Computed values

In7AlSb8 (space group P1), neutral Sb vacancy (site 3 of 8), 32-atom cell, from the pure elements by optPBE-vdW (remark: doubtful: it includes the strain energy of another functional's geometry) => formation energy 1.41 eV